First-principles data

According to r²SCAN+rVV10, intermetallic Co$_4$NiPtGa$_6$ (I4/mmm) (remark: doubtful: the cell and its end members may not have kept one structure) has a ΔE$_{mix}$ vs. P4/mmm Co$_2$NiGa$_3$ and P4/mmm Co$_2$PtGa$_3$ of -1.262 meV/atom.